At the DFT-PBEsol level, sodium triselenide (Na2Se3) (space group Cmc21) shows an electron effective mass m* of 0.31 m_0. According to MACE-MPA-0 (machine-learned potential), Cd4ZnS3Se2 (space group R3m) has a heat of formation of -0.63 eV/atom. According to DFT (LDA), Te4TiZr (space group P2/m) has a V/N of 26.7 Å³ per atom. According to vdW-DF-C09, the (0 1 0) surface of NbO4Ti (space group Cmmm) (3.4 Å thick layer) has a N(E) within ~0.2 eV of EF of 0.480 states/eV per atom. At the DFT-PBEsol level, the (1 0 1) surface of indium monotelluride (InTe) (space group I4/mcm) (8.1 Å thick layer) shows a nearest-neighbor distance averaged over all atoms of 2.872 Å, a geometric slab thickness excluding atomic radii of 6.234 Å and a minimum interatomic distance of 2.658 Å. At the PBE0@PBE level, the (1 0 0) surface of Hf3O8Si (space group Cmmm) (9.9 Å thick layer) shows an ionization potential of 8.08 eV. At the PBE0@PBE level, zincblende GeSi (space group F-43m) shows a calculated band gap of 1.69 eV. In experiments on Si0.5Ge0.5 (alloy, amorphous), the optical gap is 1.45 eV (film, hydrogenated a-Si,Ge:H, about 50 at.% Ge, glow discharge, Tauc plot). At the r2SCAN+D3(BJ) level, a neutral vacant tellurium site (VTe) (site 2 of 3) in Mo4S4SeTe3 (space group P3m1) (36 atoms per supercell) shows an avg. 1NN radial relaxation around the defect (+ outward, − inward) of -0.099 Å and a maximum host-atom displacement of 0.114 Å. At the rev-vdW-DF2 level, the (0 1 0) surface of Ge3SSeTe (space group Cm) (6.0 Å thick layer) shows an ionization potential of 5.18 eV. According to DFT-PBEsol, Al substituting for Cu in CuS (space group P42/mmc) (1 in 16) has a lattice constant a of 3.429 Å, a lattice parameter c of 5.993 Å, an average nearest-neighbor distance at the 4-coordinate dopant site of 2.318 Å and a per-atom volume change ΔV/V0 of 0.857 %. At the DFT-PBEsol level, P substituting for S (site 2 of 3) in MgHg4S5 (space group I-4m2) (10% P) shows a lattice constant a of 4.095 Å, a lattice parameter c of 29.56 Å, an average nearest-neighbor distance at the 4-coordinate dopant site of 2.460 Å and a per-atom volume change ΔV/V0 of -0.358 %. According to DFT-r2SCAN, PdPt3S4 (space group Fmmm) has a reciprocal of the direction-averaged inverse hole effective mass of 0.484 m_0, a GH of 31.89 GPa, a VRH Young's modulus of 88.69 GPa, a ΔH_mix relative to PtS (P42/mmc) and PdS (P42/mmc) of -0.964 meV/atom, a Poisson's ratio (Voigt–Reuss–Hill average) of 0.391 and a vL (polycrystal) of 4.420 km s⁻¹. At the DFT-PBEsol level, GeMoSi (space group I4mm) shows a lattice constant a of 3.246 Å, a lattice parameter c of 8.013 Å, a density of 7.737 g cm⁻³, a nearest-neighbor distance averaged over all atoms of 2.619 Å and a minimum interatomic distance of 2.617 Å. According to DFT-PBE, a cadmium atom occupying a gallium lattice site (CdGa) in GaIn3N4 (space group P-43m) (1 of 4 replaced) has a lattice constant a of 4.951 Å, an average nearest-neighbor distance at the 4-coordinate dopant site of 2.265 Å and a per-atom volume change ΔV/V0 of 2.157 %. At the r2SCAN+D3(BJ) level, a neutral vacant selenium site (VSe) (site 1 of 3) in Ga4SSe3 (space group P3m1) (32 atoms per supercell) shows an avg. 1NN radial relaxation around the defect (+ outward, − inward) of -0.185 Å and a maximum host-atom displacement of 0.191 Å. At the DFT-r2SCAN level, LaSc7 (space group P-6m2) shows a density of 3.583 g cm⁻³, a nearest-neighbor distance averaged over all atoms of 3.283 Å, a lattice constant a of 6.769 Å, a lattice parameter c of 5.297 Å, a mean interatomic distance between scandium and its 12 nearest neighbouring atoms of 3.336 Å and a mean interatomic distance between lanthanum and its 12 nearest neighbouring atoms of 3.350 Å.